Computed values

Task: estimate the MN15-L result for Al1 Ir1 Nb1 Ti1 (space group F-43m) (lattice fixed to that of NbIrCuAl).
Answer: average DOS within approximately ±0.2 eV of the Fermi level 0.211 states/eV per atom, mean Fermi velocity ⟨v_F⟩ 3.047 10⁵ m/s, spin polarization around the Fermi energy 84.38 % and maximum local spin moment 1.578 μ_B

Task: estimate the DFT (r2SCAN) result for Cu5 Rh1 (space group P4/mmm).
Answer: average DOS within approximately ±0.2 eV of the Fermi level 0.637 states/eV per atom

Task: estimate the DFT (LDA) result for Pt1 V2 Zn5 (space group C222).
Answer: average DOS within approximately ±0.2 eV of the Fermi level 0.894 states/eV per atom, spin polarization around the Fermi energy 37.81 % and maximum local spin moment 1.065 μ_B

Task: estimate the hybrid DFT (HSE06) result for LaInAlGe2 (space group P3m1).
Answer: average DOS within approximately ±0.2 eV of the Fermi level 0.297 states/eV per atom

Q: What does DFT (PBEsol) give for ZrNbGe2Sb2 (space group P4mm) (-3% biaxial strain in the (001) plane)?
A: The average DOS within approximately ±0.2 eV of the Fermi level is 0.246 states/eV per atom, the energy difference ΔE with respect to the unstrained lattice is 28.03 meV atom⁻¹ and the ⟨σ_∥⟩ (tension positive) is -7.888 GPa.

Task: estimate the DFT (LDA) result for Se1 Te1 Ti1 (space group P3m1).
Answer: average DOS within approximately ±0.2 eV of the Fermi level 0.417 states/eV per atom and mean Fermi velocity ⟨v_F⟩ 3.108 10⁵ m/s

Task: estimate the hybrid DFT (HSE06) result for Co1 Zn1 Zr1 (space group Cmcm) (under uniaxial strain of +1.6% in the [001] direction).
Answer: average DOS within approximately ±0.2 eV of the Fermi level 0.426 states/eV per atom, energy difference ΔE with respect to the unstrained lattice 1.893 meV atom⁻¹ and uniaxial stress (tension positive) 2.512 GPa

Task: estimate the hybrid DFT (HSE06) result for In1 Ir2 Zr1 (space group Pmmm).
Answer: average DOS within approximately ±0.2 eV of the Fermi level 0.213 states/eV per atom and mean Fermi velocity ⟨v_F⟩ 8.651 10⁵ m/s

Q: What does DFT (PBEsol) give for Si2 Ta2 Ti1 Zr1 (space group I4mm)?
A: The average DOS within approximately ±0.2 eV of the Fermi level is 0.499 states/eV per atom, the Voigt–Reuss–Hill shear modulus is 54.72 GPa, the Hill-averaged Young's modulus is 147.8 GPa, the elastic stiffness coefficient c11 is 204.4 GPa, the elastic stiffness coefficient c12 is 193.4 GPa and the elastic stiffness coefficient c13 is 85.59 GPa.

Task: estimate the DFT (LDA) result for Al2 Cu2 Pt1 (space group Cm).
Answer: average DOS within approximately ±0.2 eV of the Fermi level 0.262 states/eV per atom

Task: estimate the optB88-vdW result for Cu2 Pt1 (space group I4/mmm).
Answer: average DOS within approximately ±0.2 eV of the Fermi level 0.372 states/eV per atom and mean Fermi velocity ⟨v_F⟩ 7.869 10⁵ m/s

Task: estimate the hybrid DFT (HSE06) result for Pt1 V4 (space group R-3m).
Answer: average DOS within approximately ±0.2 eV of the Fermi level 0.569 states/eV per atom